DFT results

With rMS-RPBEl, we obtain for a BiTeS(010) slab (C2/m, no. 12) (4.3 Å thick layer) (remark: doubtful: it includes the strain energy of another functional's geometry) a surface formation energy of 0.12 J/m². With HSE12s, we obtain for Ca4MoW2SeO16 (P2, no. 3) a calculated band gap of 5.31 eV. With LDA, we obtain for BaMgAu (P4/nmm, no. 129) an average DOS within approximately ±0.2 eV of the Fermi level of 0.709 states/eV per atom. With PBEsol, we obtain for the (11-20) surface of In4P3As (R3m) (8.4 Å film) an ionization potential (IP) of 5.16 eV.